Compound  Space group  Case  Theory  Volume [Å3/atom]
Al4 Cu1 Ir1  #124  -  vdW-DF-cx  15.7
Ag1 Au1 In1 Pd1  #119  -3.6% biaxial strain in the (100) plane  HISS  17.0
Sc2InAlN4  R-3m  -1.5% biaxial strain in the (0001) plane  DFT (PBEsol)  10.6
Cd2Sn4Se5Te  P3m1  -  DFT (PBEsol)  25.8